First-principles data

gas-phase reaction Mg(OEt)2 → Mg(OEt) + OEt
functional: ωB97M(2)//PBE0-D3(BJ)
remark: not checked against measurements
bond strength as the dissociation enthalpy at T = 298 K: 378.0 kJ/mol

the gas-phase reaction BiH → Bi + H
functional: ωB97M(2)//PBE0-D3(BJ)
remark: not checked against measurements; spin-orbit coupling is treated only roughly
bond strength as the dissociation enthalpy at T = 298 K: 208.3 kJ/mol